Simulation summary

crystal & symmetry & system & functional & remark & result \\
\hline
extra Ru atom in borophosphosilicate glass at a 3:2:14 ratio of B to P to Si & - & q = +3 e, Fermi level in mid-gap, arithmetic mean over the global-minimum sites of the cells & DD-PBE0 on r2SCAN geometries & not checked against measurements; the glass is a bond-switching model & incorporation energy relative to an isolated Ru atom 1.98 eV \\
180° domain wall on (010) in ferroelectric orthorhombic Pca2_1 Hf₀.₅Zr₀.₅O₂ with N substituted for O at the wall & - & with the tetragonal pattern reversed and the polar layers in register, which is locally Pbca, cations ordered in planes that alternate along c, charge -1, defect at (0.25, 0.75, 0.25) of the non-polar parent's cell, 3-fold O site, one defect per 53 Å² of wall & PBEsol on r2SCAN+rVV10 geometries & not checked against measurements; uncorrected for its images' field, which can attract the wall & defect–domain-wall binding energy (positive = attractive) 0.045 eV; absolute energy difference between the two domains 0.000 eV \\
MgO & Fm-3m & Pd on Mg's site & HSE06 & - & ZPL energy for hole capture by the -1 charge state 4.26 eV; Franck–Condon shift for hole capture at charge -1 1.32 eV; mean phonon energy Eph for capture of a hole by the -1 charge state 73 meV; lower-bound estimate of the Huang–Rhys parameter S for hole trapping in charge state -1 18.1; classical nonradiative hole-trapping barrier (defect charge -1 before capture) 1.64 eV; peak photon energy emitted if hole capture by the -1 charge state is radiative 2.94 eV \\
Pt on Mo's site in free-standing monolayer 2H-MoSe2 & - & - & r2SCAN+rVV10 & such values missed their lab check & (+/2+) charge transition level above the VBM -0.60 eV; (+/2+) charge transition level below the CBM 2.17 eV; charge-state transition energy E(+2/+1) on the absolute vacuum scale -6.18 eV; (0/+) charge transition level above the VBM 0.21 eV; (0/+) charge transition level below the CBM 1.36 eV; charge-state transition energy E(+1/0) on the absolute vacuum scale -5.37 eV \\
dissociation of adsorbed SiFI₂ into SiFI* and I* on Si-terminated CoSi₂(111) & - & - & rev-vdW-DF2 & this method missed its lab check & barrier height from the adsorbed reactant to the transition state 0.02 eV \\
gas-phase dissociation Ti(OMe)3(SMe) → Ti(OMe)3 + SMe & - & - & ωB97M-V//ωB97X-D3(BJ) & not checked against measurements & ΔE_diss(0 K) 2.71 eV \\
H₂Se on a clean germanium (100) surface, p(2×2) reconstruction with asymmetric (buckled) dimers & - & molecularly adsorbed at 0.78 per nm² & RPBE-D3//r2SCAN+rVV10 & the same calculation in r2SCAN+rVV10 missed its lab check; at best metastable, as a reacted form is lower in r2SCAN+rVV10 & binding energy to the surface (negative if bound) -0.71 eV \\
bare Ag(111) & - & ordered monolayer of the thiol C12H26S (R-SH → RS* + ½ H2, R = dodecyl), 3.97 molecules per nm², 2 per cell & rev-vdW-DF2 & without the metal adatoms that real thiolates bind & no. of gauche bonds in tails 0 per cell; average number of bonds to the surface 2.5 per molecule; average adsorbate–substrate bond length d(S–Ag) 2.58 angstrom \\
orthorhombic LiCa₂Si₃ & Pnnm & r²SCAN geometry, c < a < b setting & HSE06 & - & ⟨vF⟩ 6.61 ×10⁵ m/s \\
MgAl₂O₄ spinel & - & Fe incorporated on the Al sublattice & DD-RSH-CAM & - & nearest-neighbour distance dNN of Fe (neighbour: O), charge -1 2.07 angstrom; off-center distance of the Fe dopant, charge state -1 0.00 angstrom \\
bare (001) surface of C54-TiSi₂ & - & surface Ti atom (bonded to H and 8 Si, and to Si of the adsorbate; level with the adsorbate-free surface's top heavy atom) beside reacted SiH2I2 (split into SiH2 (on Si and Ti) and 2 × I (on Ti)), adsorbate coverage of 0.64 per nm² & RPBE ΔSCF on r2SCAN+rVV10 geometries & its lab check passed, but had no case like this; the thin slab distorts; the surface is metastable, as it has a lower form; its calibration, in a metal, may not carry over; other products may be lower & EB(Ti 2p3/2) (EF = 0, calibrated to one experimental line) 453.85 eV \\
*Al(CH₃)₂ + *TiCl₄ → *Al(CH₃)₂Cl + *TiCl₃ on Al-terminated Al₃Ti(110) & - & - & harmonic transition-state theory on rev-vdW-DF2 & this method missed its lab check on barriers; an adsorbate has partly split; further bonds break past the saddle & log₁₀(k_−1/s⁻¹), reverse step, per site with θ = 1 for each reacting adsorbate, T = 300 °C 11.3 \\
TiB2 & P6/mmm & H trapped at a vacancy of B, H next to 1 B & r2SCAN+rVV10 on rescaled r2SCAN geometries & not checked against measurements & Eb of interstitial H to the vacancy (no ZPE, Eb > 0 for attraction) 1.74 eV; Eb(H–vacancy) for interstitial H (positive = bound, incl. r²SCAN ZPE) 1.80 eV \\
cleavage by aqueous H₃PO₄ of the Si–N bond of Si(NH₂)₂-NH in cyclic Si(NH₂)₂NH(SiH₂NH)₂, a cluster model for silicon nitride & - & 1 M etchant, 3 more waters treated explicitly, associative channel & ωB97M-V/SMD//B3LYP-D4 & this method missed its lab check; the change with temperature is unreliable; ωB97M-V's Si-N barriers are far below those from measured etch rates & effective activation Gibbs energy at 80 °C (maximum rise above the lowest preceding minimum, reactants included) 18.2 kJ/mol; log10 k (Eyring, per bond, k in s⁻¹, 80 °C, 1 M etchant) 10.2; effective activation Gibbs energy at 160 °C (maximum rise above the lowest preceding minimum, reactants included) 35.1 kJ/mol; log10 k (Eyring, per bond, k in s⁻¹, 160 °C, 1 M etchant) 8.7 \\
Si(100)-(2×1), with one Cl on each dimer atom & - & etch step (*Si)2SiCl2 + Cl2(g) → (*Si)SiCl3 + *SiCl (Cl2 breaking the Si-Si back bond; once the site has reacted with 1 Cl2), 1.18 nm² cell & transition-state theory on RPBE//r2SCAN+rVV10 & r2SCAN+rVV10 missed its lab check on barriers; a lower path may exist; includes the strain of a crowded layer & log10 of the pseudo-first-order rate constant in s⁻¹ per free site, from the gas at 1 Torr and 25 °C -20.4; log10 of the pseudo-first-order rate constant in s⁻¹ per free site, from the gas at 1 Torr and 250 °C -10.7; log10 of the pseudo-first-order rate constant in s⁻¹ per free site, from the gas at 1 Torr and 600 °C -5.4 \\
a free-standing (100) film of 5 cation layers cut from non-polar orthorhombic (Pbcn) HfO2 & - & indexed on a 4.9 × 5.7 × 5.2 Å cell, bare & HSE06 on r2SCAN+rVV10 geometries & not checked against measurements & specific surface energy (mean of both faces) 1.94 J m⁻²; energy measured from that of the bulk P21/c monoclinic structure 785.2 meV per cation; total energy of the corresponding bulk phase relative to the bulk m-phase (P21/c) 65.5 meV per cation; abs. face-to-face vacuum-level offset 0.00 eV \\
H atom elimination from GeH₂Br₂ upon gas-phase electron capture to leave the GeHBr₂⁻ anion & - & - & ωB97M-V//ωB97X-D3(BJ) & not checked against measurements & thermodynamic threshold energy at 0 K 0.15 eV \\
bond scission of adsorbed CH₃NHC that gives CH₃NC* and H* on nickel (111) & - & - & r2SCAN+rVV10//rev-vdW-DF2 & the same calculation in rev-vdW-DF2 missed its lab check & barrier height from the adsorbed reactant to the transition state 1.26 eV \\
an O vacancy with added F near the interface of amorphous HfO2 on amorphous InGa3Zn2O8 & - & 1.4 Å into the amorphous InGa3Zn2O8 from interface 1 & HSE06 & one site in one model; shallow levels aren't counted; includes a wider rearrangement of the stack & stable charge state q for any EF in the a-InGa₃Zn₂O₈ gap 1 e \\
bare W(110) surface & - & reaction [C5H7O2]* + Mo(cht)(CO)3 → [C5H7O2]Mo(cht)(CO)2* + CO (Mo(cht)(CO)3 = tricarbonyl(cycloheptatriene)molybdenum) at a full inhibitor layer of acetylacetone (enol) (bound by Hacac → C5H7O2* + ½ H2; 2.7 per nm²), in-plane cell area 1.48 nm² & rev-vdW-DF2//r2SCAN+rVV10 & not checked against measurements; a spectator ligand has slipped on or left its metal & reaction energy from the separated reactants to the adsorbed products 1.14 eV \\
Al(CH₃)₃* + ScBr₃* → Al(CH₃)₃Br* + ScBr₂* step on the (111) surface of Al₃Sc with mixed Al/Sc termination & - & - & r2SCAN+rVV10//rev-vdW-DF2 & this method puts whole depositions too far uphill; an adsorbate has partly split & energy of reaction with all species adsorbed separately 1.13 eV \\
GaMe3 adsorbed on bare GaAs(110) & - & coverage 0.74 per nm², intact & r2SCAN+rVV10 & at best metastable, as a reacted form is lower in r2SCAN+rVV10 & shortest Ga_ads–As_surf bond distance 2.68 angstrom; largest Ga-C bond length change upon adsorption 0.046 angstrom; largest C-H bond length change upon adsorption 0.011 angstrom \\
an antiparallel bilayer of PtSe2 on GaSe in AbbA CbA stacking & - & sites lettered from the bottom, anions in capitals, strained to a common lattice & optB86b-vdW & not checked against measurements & electrostatic potential difference (vacuum above minus vacuum below) -213.6 mV; interlayer shear phonon frequency with the layers treated as rigid 16.4 1/cm; layer-breathing phonon frequency with the layers treated as rigid 23.0 1/cm \\
[In(H₂O)₆]³⁺(aq) + H₂P₂O₇²⁻(aq) ⇌ [In(H₂P₂O₇)(H₂O)₅]⁺(aq) + H₂O & - & ligand, in any protonation state: pyrophosphate & ωB97M-V/C-PCM//B3LYP-D4 with no outer waters & the same calculation in ωB97M-V/SMD missed its lab check & log10 K_assoc at T = 25 °C 27.3 \\